DFT results

[DFT-PBEsol] HfTi2C2N [#156], (11-20) slab, 4.7 Å slab: work function φ = 3.75 eV
[DFT (LDA)] Ti4VGa5 [#123], (1 1 0) slab, 7.7 Å slab (remark: doubtful: it includes the strain energy of another functional's geometry): surface energy σ = 1.81 J/m²
[DFT-HSE06] Ca3N [#193], neutral N vacancy (V_N), 24-atom cell, Ca-rich growth conditions (remark: doubtful: it includes the strain energy of another functional's geometry): ΔEf = 0.17 eV
[DFT-HSE06] Ti2SiAs3 [#115], neutral O interstitial (O_i), 24-atom supercell: DOS near EF (about ±0.4 eV) = 0.266 states/eV per atom
[DFT-PBEsol] Si7Ge2Sn5 [#8], neutral Si vacancy (V_Si) (site 1 of 7), 42-atom supercell, elemental reference states (remark: doubtful): ΔEf = 1.19 eV
[SOGGA] AlHfNbO6 [#102]: theoretical width of the largest electronic gap close to EF = 2.425 eV, theoretical energy separation between the highest filled and lowest empty states = 2.425 eV
[HISS+SOC] La2AlSi [#26], (0 1 0) slab, 6.1 Å slab (remark: doubtful: it includes the strain energy of another functional's geometry): surface energy σ = 1.12 J/m²
[DFT (LDA)] Ti2PBi [#194], neutral Bi-on-P antisite defect (Bi_P), 32-atom supercell, elemental reference states (remark: doubtful: it includes the strain energy of another functional's geometry): ΔEf = 2.79 eV
[HSEsol] IrGe4 [#68], (0 0 1) slab, 11.4 Å slab: theoretical Eg = 0.00 eV
[DFT-PBEsol] MgIn2 [#139], neutral Mg vacancy (V_Mg), 27-atom supercell: DOS near EF (about ±0.4 eV) = 0.437 states/eV per atom
[r²SCAN+D3(BJ)] NbVO5 [#11], (0 1 0) slab, 3.7 Å slab: electron affinity χ = 4.84 eV
[PBEsol+DMFT] CrMn2Si [#225]: largest long-lived d-shell local moment in the paramagnetic state = 0.266 μB, largest equal-time local magnetic moment of any d shell = 1.879 μB, mass enhancement m*/m = 1.373
[DFT-r2SCAN] Cu2GeS2Te [#44], (1 0 0) slab, 3.9 Å slab: electron affinity χ = 4.23 eV
[DFT-r2SCAN] Sn3Ge3Cl16 [P1]: conduction-band effective mass = 1.65 m_e
[MACE-MPA-0 (machine-learned potential)] Ba2ScTaO6 [P4/mmm], neutral O interstitial, 40-atom cell, from the pure elements: ΔEf = 0.96 eV
[PET-OMat-S (machine-learned potential)] BaSr3Zn2 [#12] (remark: without LO-TO splitting): highest Γ-point phonon frequency = 142 cm⁻¹
[DFT-r2SCAN] KCNSe [Pbcm], (010) surface, 6.7 Å film: electron affinity χ = 1.61 eV
[BEEF-vdW] USbTe [#129], neutral Sb-on-Te antisite defect (Sb_Te), 24-atom supercell, elemental reference states: ΔEf = 1.13 eV
[HSE12] Zr3CoGe2 [#62], (0 0 1) slab, 10.4 Å slab (remark: doubtful: it includes the strain energy of another functional's geometry): surface energy σ = 1.92 J/m²
[r²SCAN+SOC] Pt2AgGa2 [#127]: theoretical Eg = 0.00 eV
[DFT-r2SCAN] Ag8Sn [#139]: mass density = 10.09 g/cm3, mean nearest-neighbor separation = 2.892 Å, cell length a = 8.891 Å, cell length c = 4.088 Å, average bond length from Ag to its 12 closest atoms = 2.936 Å
[DFT-PBEsol] Pt2PdGe4 [R-3m], (11-20) surface, 4.0 Å film: work function φ = 4.59 eV
[DFT-PBEsol] HfFeRhAl [#216]: cell length a = 6.093 Å, mass density = 10.69 g/cm3, mean nearest-neighbor separation = 2.639 Å, shortest nearest-neighbor distance = 2.639 Å
[PET-OMat-S (machine-learned potential)] NiBiSe [#198]: average volume per atom = 20.3 Å^3/atom